[PBE] Sb2Te3 (antimony telluride), freestanding sheet (remark: without LO-TO splitting): highest Γ-point phonon frequency = 169 cm-1